DFT results

## Cs2ClBr (R-3m)
PBEsol+D3(BJ) results
computed smallest direct gap: 4.653 eV

## Zr3Ta3Sb4 (Amm2)
vdW-DF-cx results
remark: doubtful
density of states within about 0.2 eV of the Fermi energy: 0.777 states/eV per atom